Calculated properties

[PBEsol] Co (P63/mmc), tensile axis ∥ [2-1-10], all other σ_ij = 0: volumetric strain at a tensile strain of 8.8% = 2.8 %, volumetric strain at a tensile strain of 10% = 2.9 %